Simulation summary

formula	space group	case	method	remark	result	lab value
LiMgPdSn-type CrFeCoGa(111) surface	-	outermost layer half a layer of Fe, subsurface Cr and, on the other side, outermost layer half a layer of Fe, subsurface Ga	r2SCAN meta-GGA	-	mean surface energy 2.48 J/m²; mean tensile surface stress averaged over directions 1.3 N/m	-
rock-salt SrS	Fm-3m, No. 225	La on the Sr site, in the growth that favours it most	r²SCAN+rVV10 with HSE06 band edges	further charges may be stable	formation energy with Fermi level at valence band top (charge +1) -2.71 eV; formation energy with Fermi level at valence band top (charge -1) 4.64 eV	-
RhTe6I3	R-3c, No. 167	Te vacancy defect	r²SCAN+rVV10 with HSE06 band edges	further charges may be stable	transition level above valence band (+2/+1) 0.29 eV; transition level below conduction band (+2/+1) 1.14 eV; transition level above valence band (+1/0) 0.65 eV; transition level below conduction band (+1/0) 0.78 eV; transition level above valence band (0/-2) 1.26 eV; transition level below conduction band (0/-2) 0.17 eV	-
L12 FeNi3	Pm-3m, No. 221	dilute-limit S incorporation	r2SCAN meta-GGA	it replaces Fe; with a chemical potential of -0.51 eV for the replaced atom	heat of solution from its element 0.68 eV	-
wolframite InTaO4	P2/c	O vacancy, site 4g at 0.24 0.12 0.6, in the growth that favours it most	r²SCAN with HSE06 band edges	further charges may be stable	formation energy with Fermi level at valence band top (charge +2) -4.38 eV; formation energy with Fermi level at valence band top (charge +1) -1.08 eV; formation energy with Fermi level at valence band top (charge 0) 2.14 eV; formation energy with Fermi level at valence band top (charge -1) 6.90 eV; formation energy with Fermi level at valence band top (charge -2) 11.81 eV	-
Sb2Te3	C2/m, No. 12	-	r²SCAN+rVV10	-	nearest neighbours (Sb–Te) 2.83 Å	-
Si2BAs(001) surface	I-42d, No. 122	outermost layer 2 Si, subsurface BAs	r2SCAN meta-GGA	-	work function 5.20 eV	-
SnS	Cmcm, No. 63	neutral S vacancy defect, S-rich	r²SCAN+rVV10	-	unrelaxed formation energy 2.52 eV; change of net moment 0.0 μB	-
orthorhombic Sb2Se3	Pnma, No. 62	H on the Se site, site 4c at 0.37 0.25 0.55	HSE06 hybrid DFT	further charges may be stable	transition level above valence band (+1/-1) 1.12 eV; transition level below conduction band (+1/-1) 0.33 eV	-
tetragonal Al2S3	-	N on the S site, site 16h at 0 0.01 0.75, in the growth that favours it most	r²SCAN with HSE06 band edges	further charges may be stable	formation energy with Fermi level in mid gap 1.27 eV	-
Mg0.75Ni0.25O	Fm-3m, No. 225	random solid solution	HSE06 hybrid DFT	-	theoretical band gap 5.22 eV	-
CdAlAsSe	R3m	Cd vacancy, in the growth that favours it most	r²SCAN+rVV10 with HSE06 band edges	further charges may be stable	formation energy with Fermi level at valence band top (charge -1) 2.51 eV; formation energy with Fermi level at valence band top (charge -2) 3.74 eV	-
La3Mo4O16F	P-1	Zr on La's site, site 2i at 0.22 0.72 0.38	HSE06 hybrid DFT	further charges may be stable	transition level above valence band (+1/0) 4.32 eV; transition level below conduction band (+1/0) 0.77 eV	-
Zn2TiO4	P4322, No. 95	-	r2SCAN meta-GGA	-	theoretical least direct gap 2.79 eV	Zn2TiO4 (cubic inverse spinel, Fd-3m): optical gap = 3.56 eV (direct Tauc plot, phase assigned within multiphase powder, diffuse reflectance Tauc plot)
MgSeO3	Pnma, No. 62	Cl on the O site, site 8d at 0.18 0.08 0.36	r²SCAN with HSE06 band edges	-	transition level above valence band (+1/0) 2.92 eV; transition level below conduction band (+1/0) 2.69 eV; transition level above valence band (0/-1) 4.09 eV; transition level below conduction band (0/-1) 1.52 eV	-
Hf0.051W0.949S2	R3m, No. 160	random solid solution	r²SCAN+rVV10	The semilocal gap was 0.12 eV narrower at other k-points than at the end members' valleys, so the gap is too wide by about that	mean nearest neighbour distances (W–S) 2.41 Å; mean nearest neighbour distances (Hf–S) 2.50 Å	-
CdZn4Se4S	Imm2, No. 44	H interstitial	r²SCAN with HSE06 band edges	-	transition level above valence band (+1/-1) 1.75 eV; transition level below conduction band (+1/-1) 0.55 eV	-
MgGa2SiN4	I-42m, No. 121	Ga/Mg site exchange, charge: 0	r2SCAN meta-GGA	-	energy to exchange two nearby atoms 0.53 eV	-
β-MoB2	-	dilute O on the B site	r2SCAN meta-GGA	-	heat of solution at saturation 4.99 eV; change of volume 3.3 Å³ per solute atom	-
Li4InAsO6	C2	interstitial H	r²SCAN with HSE06 band edges	-	emission width at 300 K (hole capture at charge -1) 0.77 eV	-
α-quartz-type GaAsO4	P3121, No. 152	O vacancy defect, site 6c at 0.1 0.7 0.79, in the growth that favours it most	r²SCAN with HSE06 band edges	further charges may be stable	formation energy with Fermi level in mid gap 1.31 eV	-
AlN(100) surface	P42/mnm, No. 136	outermost layer AlN, subsurface AlN	r2SCAN meta-GGA	-	surface energy 1.74 J/m²	-
Ca4TiN4	P-1, No. 2	Ca-on-Ti antisite	r²SCAN with HSE06 band edges	further charges may be stable	unpaired electrons (charge +3) 1; unpaired electrons (charge +2) 2; unpaired electrons (charge -1) 1; unpaired electrons (charge -2) 0.00	-
Y2CrS4(100) surface	Pca21, No. 29	outermost layer S, subsurface 2 S, from the bulk band edges	HSE06 hybrid DFT	-	electron affinity 4.13 eV	-